| formula | symmetry | theory | calculated bandgap [eV] |
|---|---|---|---|
| rock-salt LaP | Fm-3m | PBE0 | 0.69 |